First-principles data

## ordered Ga0.5Al0.5N [#10]
AM05 results
mean atomic volume: 9 Å³ per atom

## ordered Mg0.25Zn0.75S0.5Se0.25Te0.25 [#6]
DFT-HSE06 results
computed band gap Eg: 1.8 eV

## YLaIrZn [#216]
DFT-r2SCAN results
resistivity ρ at 300 K: 27 μΩ cm

## Ag2CuSi [#123]
rSCAN results
remark: doubtful: it includes the strain energy of another functional's geometry
formation energy: 0.3 eV per atom